First-principles data

We ran GGA-PBEsol on CuAu2 (Cmmm) and found that its E_form is 0.0 eV atom⁻¹.
We ran rev-vdW-DF2 on VHf2S2Se4 (P3m1) and found that its density of states within about 0.2 eV of the Fermi energy is 0.307 states/eV per atom, its spin polarisation near the Fermi level is 76.25 % and its largest atomic spin magnetic moment is 1.218 μ_B.